formula	space group	theory	remark	result
Pt$_2$Ga	Pmma, orthorhombic	DFT (r2SCAN)	-	intensity reflection coefficient at 450 nm 58 %; intensity reflection coefficient at 550 nm 61 %; intensity reflection coefficient at 633 nm 64 %; intensity reflection coefficient at 650 nm 65 %
CdSn$_2$F$_6$·6H$_2$O	P$\bar{1}$, triclinic	hybrid DFT (HSE06)	-	calculated smallest direct gap 5.33 eV; calculated band gap in the presence of spin-orbit coupling 5.30 eV; calculated minimum direct band gap with spin-orbit coupling 5.32 eV
BaW$_2$TeO$_9$	P2$_1$, monoclinic	DFT (r2SCAN)	-	n(Te 5p) per atom summed over filled states 1.8; centroid of the occupied Te 5p PDOS (E$_{VBM}$ = 0) -3.94 eV; n(O 2p) per atom summed over filled states 4.9; centroid of the occupied O 2p PDOS (E$_{VBM}$ = 0) -2.33 eV
Pd$_8$Sn$_2$As	P4/mmm, tetragonal	DFT (r2SCAN)	-	Pd 4d contribution to N(E$_F$) in states per eV per Pd atom 0.31; Sn 5s contribution to N(E$_F$) in states per eV per Sn atom 0.035; Sn 5p contribution to N(E$_F$) in states per eV per Sn atom 0.45; As 4s contribution to N(E$_F$) in states per eV per As atom 0.14; As 4p contribution to N(E$_F$) in states per eV per As atom 0.44
BaMg$_2$Sn$_2$	I4/mmm, tetragonal	DFT (r2SCAN)	-	E$_f$ -0.58 eV atom⁻¹
Cs$_3$NdAc$_2$Se$_6$	C2/m, monoclinic	hybrid DFT (HSE06)	4f levels left out	calculated smallest direct gap 3.18 eV; calculated band gap in the presence of spin-orbit coupling 2.83 eV; calculated minimum direct band gap with spin-orbit coupling 3.04 eV
NbMnP	Pnma	DFT (r2SCAN)	-	ρλ product along the least favorable axis 20.4 ×10⁻¹⁶ Ω m²
CaMgGe	Pnma, orthorhombic	r2SCAN + spin-orbit coupling	-	valence-band spin splitting 0.00 meV; valence-band spin-splitting constant 0.00 eV Å; conduction-electron spin splitting 0.00 meV; conduction-band spin-splitting constant α 0.00 eV Å